Simulation summary

Ca2GaON (P4/nmm), (110) surface by r2SCAN -> surface energy γ 0.64 J/m2
RaSeS (P4/mmm), (001) surface by r2SCAN+rVV10 -> surface energy γ 0.17 J/m2
CaLuPd2 (Fm-3m, cubic), (331) face by r2SCAN -> surface energy γ 1.00 J/m2
AsZr (Fm-3m, cubic), (100) face by PBE -> surface energy γ 0.56 J/m2